First-principles data

epsilon-InSe (P$\bar{6}$m2), freestanding sheet, 1 layer by HSE06@PBE → IP 6.5 eV
HCdOCl (P63mc), (11-20) surface, 3.7 Å film by r²SCAN+rVV10 → IP 7.8 eV
ordered Sb$_{2}$Se$_{1.5}$Te$_{1.5}$ (C2/m), freestanding sheet, 2 layers by HSE06 → IP 5.1 eV
Nb$_{2}$Se$_{3}$(010) surface (P2$_{1}$/m), 3.4 Å film by r²SCAN → IP 4.8 eV
AlGa$_{2}$PAs$_{2}$(100) surface (Imm2), 8.0 Å film by revPBE → IP 5.1 eV
CsKS (F-43m), (110) surface, 10.9 Å film by r²SCAN → IP 3.2 eV
tetragonal γ-LiAlO$_{2}$(001) surface, 7.8 Å film by GGA-PBEsol → IP 6.3 eV
ordered HfSe$_{1.5}$S$_{0.5}$, freestanding sheet by LDA → IP 5.9 eV
2H-SnS2 (P-3m1), sheet, 2 layers by r²SCAN+D3(BJ) → IP 7.1 eV [measured: SnS2 (P-3m1): ionisation energy = 6.44 eV (single crystal, 300 K, slight surface contamination, possible band bending, XPS)]
AlN (F-43m), (110) surface, 15.5 Å film by BLYP → IP 5.3 eV [measured: AlN (P63mc): ionisation energy = 9.5 eV (air-exposed epitaxial film, unchanged after sputter and anneal, synchrotron ARUPS)]
ordered Ge$_{0.75}$Si$_{0.25}$(11$\bar{2}$0) surface (P3m1), 11.8 Å film, hydrogen-capped by HSE06 → IP 4.8 eV
CsCrS$_{2}$(11$\bar{2}$0) surface (R$\bar{3}$m), 7.3 Å film by SCAN → IP 3.2 eV
ordered Cd$_{0.5}$Zn$_{0.5}$S(11$\bar{2}$0) surface (P3m1), 5.9 Å film by GGA-PBEsol → IP 6.1 eV
α-PbF$_{2}$(001) surface (Pnma), 3.8 Å film by r²SCAN → IP 6.9 eV
rhombohedral LiNbO$_{3}$(11$\bar{2}$0) surface (R3c), 7.7 Å film by GGA-PBE → IP 7.0 eV
Hg$_{2}$ZnSSe$_{2}$(010) surface (Cm), 8.5 Å film by GGA-PBE → IP 5.6 eV
AlSb(110) surface, 8.8 Å film by HSE06 → IP 5.3 eV [measured: ionisation energy = 5.22 eV (single crystal, (110) face, 2e+17 carriers per cm³, 300 K, p-type, photoemission threshold)]
InAl$_{2}$P$_{2}$As(100) surface (Imm2), 4.0 Å film by GGA-PBE → IP 5.8 eV
BiSbSe$_{2}$Te (R3m), freestanding sheet, 3 layers by PBE+D3(BJ) → IP 5.3 eV
α-KHF$_{2}$(100) surface (I4/mcm), 5.6 Å film by GGA-PBEsol → IP 8.5 eV
BaNCSCl(010) surface (P2$_{1}$/m), 9.3 Å film by PBEsol+D3 → IP 5.7 eV
α-Li$_{3}$N(10$\bar{1}$0) surface, 12.5 Å film by GGA-PBE → IP 2.7 eV
ordered Ga$_{0.5}$Al$_{0.5}$P$_{0.5}$Sb$_{0.5}$, (11$\bar{2}$0) surface slab, about 8 Å thick (on the ordered crystal's own axes), with N for the outermost Sb by HSE06@PBE → IP 5.7 eV
ZrAsBr (P3m1), sheet, 3 layers by GGA-PBEsol (remark: doubtful) → IP 6.0 eV